Computed values

Calculations on bare buckled-dimer Ge(100), p(2×2) cell, following nitrogen adsorption to 1.6 × 10¹⁴ cm⁻² (1.28 nm² supercell) with HSE06//r2SCAN+rVV10 (remark: a rebuilt layer, which a real surface needn't reach; r2SCAN+rVV10 missed its lab check on level shifts) yield a shift of the vacuum level from the unmodified surface (against the potential deep in the slab) of -0.04 eV. Calculations on the gas-phase dissociative electron attachment e⁻ + Al(O)Me → AlO + CH3⁻ with PBE0-D3(BJ)//ωB97X-D3(BJ) (remark: not checked against measurements) yield a thermochemical threshold energy at 0 K of 3.08 eV. Calculations on CH3C(O)2CHC(CH3)O adsorbed on the Ru(0001) surface with rev-vdW-DF2 yield a shortest bond from adsorbate O to surface Ru of 1.95 Å, a shortest bond from adsorbate C to surface Ru of 2.19 Å, a longest C-C bond length within the adsorbate of 1.54 Å and a longest C-O bond length within the adsorbate of 1.42 Å. With RPBE, we obtain for the Σ3 (11 11 -4)/(1 1 16) ATGB with a [1-10] tilt axis in bcc-Mo (remark: not checked against measurements) a work of separation of 4.54 J/m². Calculations on the reaction Al(CH3CH(CH2)CH3)2I* → Al(CH3CH(CH2)CH3)I* + CH3CH(CH2)CH3* on Al/Sc-terminated Al3Sc(111) with harmonic transition-state theory on r2SCAN+rVV10//rev-vdW-DF2 (remark: the same calculation in rev-vdW-DF2 missed its lab check on barriers; an adsorbate has partly split) yield a log10 of the forward rate constant in s⁻¹ (200 °C) of 4.7, a log10 of the forward rate constant in s⁻¹ (300 °C) of 6.1 and a log10 of the forward rate constant in s⁻¹ (400 °C) of 7.0. With harmonic transition-state theory on optB88-vdW//rev-vdW-DF2, we obtain for the reaction cyclo[CH(SiCl3)CHCHCHCH]* → cyclo[CH(SiCl2)CHCHCHCH]* + Cl* on Si-terminated IrSi(011) (axes b < a < c) (remark: the same calculation in rev-vdW-DF2 missed its lab check on barriers; the barrier may be too low, as DFT didn't follow the whole path) a log10 of the forward rate constant in s⁻¹ (200 °C) of -2.6, a log10 of the forward rate constant in s⁻¹ (300 °C) of 0.1, a log10 of the forward rate constant in s⁻¹ (400 °C) of 2.0, a log10 of the backward rate constant in s⁻¹ (300 °C, per site at unit coverages) of -13.8 and a log10 of the reaction probability per collision from the gas (300 °C) of -4.7. Calculations on F-43m 3C-SiC with 1.56% Te occupancy of the Si site (7.6×10²⁰ cm⁻³) (neutral dopants in a periodic supercell, undoped r2SCAN lattice parameters) with DFT-r2SCAN (remark: not checked against measurements) yield a mean linear lattice strain if the cell were freed of 0.202 %, a linear lattice strain per dopant density of 2.67 Å³ and a theoretical change in the band gap from the dopants' lattice strain alone of 0.004 eV. Calculations on loss of one H atom from adsorbed CH3C(CH2)NCCH2 to the surface, forming CH3C(CH)NCCH2* and H*, on Si-terminated CoSi2(111) with harmonic transition-state theory on optB88-vdW//rev-vdW-DF2 (remark: the same calculation in rev-vdW-DF2 missed its lab check on barriers) yield a log10 of the forward rate constant in s⁻¹ (200 °C) of 7.4, a log10 of the forward rate constant in s⁻¹ (300 °C) of 8.3, a log10 of the forward rate constant in s⁻¹ (400 °C) of 9.0, a log10 of the backward rate constant in s⁻¹ (300 °C, per site at unit coverages) of 7.8 and a log10 of the reaction probability per collision from the gas (300 °C) of 0.0. With DFT-r2SCAN, we obtain for 4H-SiC (P63mc) with Al on 6.25% of the Si sites (3.0×10²¹ cm⁻³) (periodic array of neutral dopants, site beside 4 C (hexagonal), at the undoped r2SCAN lattice, site symmetry 3m, no spin-orbit coupling) (remark: the same calculation in HSE06 missed its lab check; another form is close in energy, and other methods may prefer it) an optical effective mass (undoped host with as many holes in rigid bands) of 1.13 m_e and a unscreened plasma energy (undoped host with as many holes in rigid bands) of 1.92 eV. Calculations on Li on Zn's site next to interstitial H in InGaZnO4 in P2/m (Ga and Zn ordered in rows, charge +1, spin 1/2, about C1 symmetry, nucleus: O with 2 Ga at 1.97 to 1.98 Å and 1 Li at 2.01 Å, with the most spin) with DD-PBE0 on HSE06 geometries yield an isotropic ¹⁷O hyperfine coupling a of -51.4 MHz, an axial ¹⁷O hyperfine coupling b (A∥ = a + 2b) of -122 MHz, a quadrupole coupling eQVzz/h of ¹⁷O of -12.2 MHz and a net spin on the atom (in its Voronoi cell) of 0.791 electrons. With r2SCAN+rVV10//rev-vdW-DF2, we obtain for Ru(acac)(CO) adsorbed on Ru/Si-terminated CsCl-type RuSi(110) (acac: acetylacetonate) (remark: the same calculation in rev-vdW-DF2 missed its lab check) a formation energy (against Ru(s), CH4(g), H2O(g) and H2(g)) of 6.82 eV. Calculations on a vacancy on an O site in an Mo(110)/a-SiO2/Mo(110) stack enriched by 1.8 O atoms per square nanometre (1.7 Å from the terminating plane of the electrode at interface 1, local bonding 2 Mo + 1 Si, density per area 8.9×10¹³ cm⁻²) with LAK (remark: one site in one model; only metastable here) yield a number of Bader electrons that the electrode gains from the defect of 0.33.